Ga₂CS [#122]
functional: PBEsol+D3(BJ)
mean atomic volume: 15.6 Å3/atom

Al₂CuNi [#123]
functional: PBEsol
lowest zone-center optical phonon frequency (negative if imaginary): 91.20 1/cm

In₆Ir [#123], -3% (001) biaxial strain
functional: PET-OMAD-S (machine-learned potential)
mean atomic volume: 22.8 Å3/atom

Ba₂SiGe [#38]
functional: MACE-MPA-0 (machine-learned potential)
mean atomic volume: 32.6 Å3/atom

In5GaN6 [P31m]
functional: r²SCAN
remark: doubtful: two programs disagree under PBEsol
formation energy from the elements: -0.18 eV/atom

InK₂Br₅ [#5]
functional: PBEsol
ΘD (elastic): 92.92 K

AlAuS₂ [#84]
functional: evGW@r2SCAN
calculated smallest valence-to-conduction band gap at the same k-point: 5.283 eV

Pb2Sn2Te3Se [Cm]
functional: EV93
electron effective mass: 0.16 mₑ

Al₃GaN₂P₂ [#156], +3% (0001) biaxial strain
functional: r²SCAN
energy relative to the unstrained structure: 18.10 meV/atom
mean in-plane normal stress in the tension-positive convention: 5.961 GPa

Y₃Sc₄N₇ [#160]
functional: r²SCAN
remark: doubtful
one-third of the trace of the high-frequency dielectric tensor: 10.19
orientationally averaged refractive index in the long-wavelength limit: 3.192

Li₂Na₂Cs₄TeSe₃ [#42]
functional: HSE06
calculated VBM–CBM gap: 3.05 eV

PbBe₂SiP₄ [#82]
functional: r²SCAN
remark: without LO-TO splitting
maximum zone-center phonon frequency (no LO-TO splitting): 605 1/cm

AcAgOS [P4/nmm]
functional: PBEsol
ΘD (elastic): 268.3 K

HfTiS2Se2 [P3m1]
functional: rVV10
lowest zone-center optical phonon frequency (negative if imaginary): 13.73 1/cm

HgPb₃S₄ [#123]
functional: PBEsol
formation energy from the elements: -0.41 eV/atom

MgRuPdIn [F-43m]
functional: r²SCAN
electronic DOS in a window of about ±0.2 eV centered on the Fermi energy: 0.398 states/eV per atom
mean Fermi speed: 5.950 10⁵ m/s

ZrAuAl [P-6m2]
functional: HSE06
electronic DOS in a window of about ±0.4 eV centered on the Fermi energy: 0.249 states/eV per atom
G_VRH: 81.59 GPa
E_Hill: 204.1 GPa
elastic stiffness c11: 260.1 GPa
elastic stiffness c12: 104.8 GPa
elastic stiffness c13: 79.40 GPa

CuScSi [#189], with the lattice vectors of ScRuSi
functional: HSE06
calculated VBM–CBM gap: 0.00 eV

Au₂SrAs₂ [#139]
functional: HSE12s
electronic DOS in a window of about ±0.2 eV centered on the Fermi energy: 0.300 states/eV per atom

MnTi₃Co₄ [#229]
functional: optB88-vdW
remark: doubtful: it includes the strain energy of another functional's geometry
formation energy from the elements: -0.37 eV/atom

NbPbP₂O₈ [#12]
functional: r²SCAN
mean atomic volume: 13.9 Å3/atom

Cd3Hg2STe4 [R3m]
functional: PET-OMAD-S (machine-learned potential)
elastic stiffness c44: 10.94 GPa
Hill-averaged Poisson ratio: 0.363
longitudinal sound speed in the polycrystalline material: 2.997 km/s
vt (polycrystal): 1.390 km/s
ΘD (elastic): 146.2 K

GaPtLaN [#129]
functional: PBEsol
K0: 139 GPa

TiSnTaSe6 [P3m1]
functional: HSE06+D3(BJ)
formation energy from the elements: -0.83 eV/atom